{"compound": "magnesium chromium oxide (Mg₂Cr₃O₈)", "space_group": "P6₃mc, no. 186", "method": "r2SCAN, with HSE06's ε∞", "piezoelectric voltage coefficient g33 along the direction of its maximum [mV m/N]": 46.2, "maximum electromechanical coupling coefficient k_t² [%]": 1.1, "maximum thickness-shear mode (TSM) coupling k² [%]": 1.6, "maximum energy harvesting figure of merit e31,f²/ε [GPa]": 3.0}